{"compound": "triclinic CdZn7Ti8N16", "space_group": "P1, triclinic", "method": "r2SCANh", "magnetic moment [μB/atom]": 0.00}
{"compound": "MnPt5Sn", "space_group": "P4/mmm", "method": "DFT-r2SCAN", "magnetic moment [μB/atom]": 0.62}